Computed values

With PBE, we obtain for a neutral Sn vacancy in Ag3Cu3AlSn (Pm) (32-atom cell, from the pure elements) (remark: doubtful) a formation energy of 1.1 eV.